Calculated properties

Pd₃PtW₂ (1 1 0) surface [Pmm2, No. 25], slab thickness = 9.0 Å | r2SCAN+SOC | WF 5.1 eV